Simulation summary

With r2SCAN+rVV10, we obtain for the etch step (*O)2Si(OH)2 + H3PO4(g) → (*O)Si(OH)2(OPO(OH)2) + *OH (H3PO4 breaking the Si-O back bond; once the site has reacted with 1 H2O) on α-cristobalite SiO2(101) with 4.9 single silanols per nm² (1.63 nm² cell) a new silicon–oxygen bond length in the product of 1.64 Å and a new oxygen–hydrogen bond length in the product of 0.99 Å.
Calculations on the etch step (*Si)SiH2(OH) → *Si(OH) + SiH2(g) (SiH2 leaving) on Si(111), with one H on each top Si atom (1.15 nm² cell) with r2SCAN+rVV10 (remark: a structure isn't fully relaxed) yield a new silicon–oxygen bond length in the product of 1.66 Å.
Calculations on the etch step (*Ge)(*GeH)(*Si)SiH + H2O(g) + H2O(g) → (*Ge)(*GeH)(*Si)Si(OH) + H2(g) + H2O(g) (H2O replacing H, with a second H2O as the proton's relay) on Si0.5Ge0.5(100)-(2×1) with its dimer atoms each bearing one H (four-coordinate silicon site, initial bond distances 1.49 Å to hydrogen, 2.36 Å to silicon, 2.40 and 2.45 Å to germanium, 1.22 nm² cell) with r2SCAN+rVV10 (remark: one random arrangement of the alloy) yield a new silicon–oxygen bond length in the product of 1.66 Å.
Calculations on the reaction O-H* + SiMe3Cl → O-SiMe3* + HCl (first ligand exchange) on hydroxyl-terminated α-Al2O3(0001), 15.3 bridging OH per nm² (1.37 nm² surface cell) with r2SCAN+rVV10 yield an interatomic distance of the newly created Si-O bond in the reaction product of 1.64 Å.
With r2SCAN+rVV10, we obtain for the reaction O-H* + Si3H8 → O-SiH(SiH3)2* + H2 on amorphous Si2N2O substrate exposing 1.7 NH2, 3.4 OH and 3.4 NH sites per square nanometer (1.18 nm² supercell) (remark: its edge-sharing tetrahedra may be unusually reactive; one patch of a glass that a learned potential made; the slab has a lower form) an interatomic distance across the newly formed Si–O bond in the relaxed product of 1.65 Å.
With r2SCAN+rVV10, we obtain for the reaction SiMe3(NMe2) → SiMe3* + NMe2* (SiMe3(NMe2) = (dimethylamino)trimethylsilane) on amorphous InGaZnO4 with 6.9 OH per nm² (1.16 nm² cell) (remark: one patch of a glass that a learned potential made; the slab has a lower form) an interatomic distance across the newly formed Si–O bond in the relaxed product of 1.68 Å and an interatomic distance across the newly formed N–Ga bond in the relaxed product of 1.86 Å.
Calculations on the etch step (*C)3SiH + H2O(g) → (*C)3Si(OH) + H2(g) (H2O replacing H) on hydrogen-terminated 4H-SiC(0001) with one Si-H bond per top-layer Si atom (0.98 nm² surface cell) with r2SCAN+rVV10 (remark: on the hexagonally stacked one of this polytype's two terraces) yield an interatomic distance between the newly bonded Si and O atoms in the product of 1.65 Å.